CCSD(T)//ωB97X-D3(BJ) gives the gas-phase dissociative electron attachment e⁻ + MoCpBr2 → MoCpBr + Br⁻ (remark: not checked against measurements) a 0 K thermochemical threshold energy of 0.05 eV.

PBE0-D3(BJ)//ωB97X-D3(BJ) predicts that the gas-phase ion-pair formation e⁻ + IrCp(vtms) → IrCp⁻ + SiMe3(vinyl)⁺ + e⁻ (vtms: vinyltrimethylsilane) (remark: not checked against measurements) has a 0 K thermochemical threshold energy of 11.34 eV.

PBE0-D3(BJ)//ωB97X-D3(BJ) predicts that the gas-phase dissociative ionization e⁻ + Hf(SiH3)(NMe2)3 → Hf(SiH3)(NMe2)2 + NMe2⁺ (rearranged) + 2 e⁻ (remark: not checked against measurements) has a 0 K thermochemical threshold energy of 10.12 eV.

r2SCAN-D4//ωB97X-D3(BJ) predicts that the gas-phase dissociative electron attachment e⁻ + CoCp(PF3) → Co(PF3) + Cp⁻ (remark: not checked against measurements) has a 0 K thermochemical threshold energy of 2.39 eV.

ωB97M-V//ωB97X-D3(BJ) gives the gas-phase dissociative electron attachment e⁻ + VCp(OH) → V(OH) + Cp⁻ (remark: not checked against measurements) a 0 K thermochemical threshold energy of 2.80 eV.

r2SCAN-D4//ωB97X-D3(BJ) gives the gas-phase dissociative electron attachment e⁻ + SbH(NEtMe)2 → Sb(NEtMe)2⁻ + H (remark: not checked against measurements) a 0 K thermochemical threshold energy of 1.59 eV.

r2SCAN-D4//ωB97X-D3(BJ) gives the gas-phase dissociative electron attachment e⁻ + BH(iPr)2 → BH(iPr) + iPr⁻ (remark: not checked against measurements) a 0 K thermochemical threshold energy of 4.19 eV.

r2SCAN-D4//ωB97X-D3(BJ) gives the gas-phase ion-pair formation e⁻ + AlMe2(iPr-amd) → AlMe(iPr-amd)⁺ + CH3⁻ + e⁻ (iPr-amd: N,N'-diisopropylacetamidinato) (remark: not checked against measurements) a 0 K thermochemical threshold energy of 8.43 eV.

PBE0-D3(BJ)//ωB97X-D3(BJ) gives the gas-phase dissociative ionization e⁻ + MoCl(NCMe)2 → MoCl(NCMe)⁺ + MeCN + 2 e⁻ (NCMe: acetonitrile) (remark: not checked against measurements) a 0 K thermochemical threshold energy of 8.79 eV.

CCSD(T)//ωB97X-D3(BJ) gives the gas-phase ion-pair formation e⁻ + SiMe3(NEtMe) → SiMe3⁻ + NEtMe⁺ (rearranged) + e⁻ (remark: not checked against measurements) a 0 K thermochemical threshold energy of 8.40 eV.

CCSD(T)//ωB97X-D3(BJ) predicts that the gas-phase dissociative electron attachment e⁻ + ZrCl3(NMe2) → ZrCl3⁻ + NMe2 (remark: not checked against measurements; a ground state's spin is unsure) has a 0 K thermochemical threshold energy of 2.53 eV.

B2GP-PLYP-D3(BJ)//ωB97X-D3(BJ) predicts that the BCl(NC<sub>4</sub>H<sub>8</sub>)⁻ + Cl dissociation channel of electron attachment to an isolated BCl<sub>2</sub>(NC<sub>4</sub>H<sub>8</sub>) molecule (ligand: pyrrolidino) (remark: not checked against measurements) has a 0 K thermochemical threshold energy of 4.71 eV.

B2GP-PLYP-D3(BJ)//ωB97X-D3(BJ) gives the gas-phase ion-pair formation e⁻ + HfMe(NMe2) → HfMe⁻ + NMe2⁺ (rearranged) + e⁻ (remark: not checked against measurements; the spin-orbit correction may lower a closed shell slightly too much) a 0 K thermochemical threshold energy of 9.82 eV.

CCSD(T)//ωB97X-D3(BJ) gives the gas-phase dissociative electron attachment e⁻ + GaMe2(NMe3) → GaMe2⁻ + NMe3 (remark: not checked against measurements) a 0 K thermochemical threshold energy of -0.19 eV.

B2GP-PLYP-D3(BJ)//ωB97X-D3(BJ) gives the gas-phase dissociative ionization e⁻ + La(NH2)(OEt)2 → La(OEt)2 + NH2⁺ + 2 e⁻ (remark: not checked against measurements) a 0 K thermochemical threshold energy of 14.87 eV.

r2SCAN-D4//ωB97X-D3(BJ) predicts that the gas-phase dissociative electron attachment e⁻ + LaCl2(NHtBu) → LaCl2⁻ + NHtBu (remark: not checked against measurements) has a 0 K thermochemical threshold energy of 2.58 eV.

B2GP-PLYP-D3(BJ)//ωB97X-D3(BJ) predicts that the gas-phase dissociative electron attachment e⁻ + WCl5(OtBu) → WCl5⁻ + OtBu (remark: not checked against measurements) has a 0 K thermochemical threshold energy of 0.12 eV.

r2SCAN-D4//ωB97X-D3(BJ) gives the gas-phase dissociative electron attachment e⁻ + SiCl3(hfac) → SiCl2(hfac) + Cl⁻ (hfac: hexafluoroacetylacetonato) (remark: not checked against measurements) a 0 K thermochemical threshold energy of -1.27 eV.

r2SCAN-D4//ωB97X-D3(BJ) gives the gas-phase dissociative electron attachment e⁻ + Zr(NHMe)(NMe2)3 → Zr(NHMe)(NMe2)2 + NMe2⁻ (remark: not checked against measurements) a 0 K thermochemical threshold energy of 3.07 eV.

ωB97M-V//ωB97X-D3(BJ) predicts that the gas-phase ion-pair formation e⁻ + Rh(iPr-amd)(C2H4) → Rh(C2H4)⁺ + iPr-amd⁻ + e⁻ (iPr-amd: N,N'-diisopropylacetamidinato) (remark: not checked against measurements) has a 0 K thermochemical threshold energy of 8.26 eV.

ωB97M-V//ωB97X-D3(BJ) gives the gas-phase dissociative ionization e⁻ + SeCl(NiPr2) → Se(NiPr2) + Cl⁺ + 2 e⁻ (remark: not checked against measurements) a 0 K thermochemical threshold energy of 15.50 eV.

ωB97M-V//ωB97X-D3(BJ) gives the gas-phase dissociative ionization e⁻ + MnCp(CO)2(OH2) → Mn(CO)2(OH2) + Cp⁺ + 2 e⁻ (remark: not checked against measurements; the double hybrid and the other functionals disagree; spin-contaminated) a 0 K thermochemical threshold energy of 12.14 eV.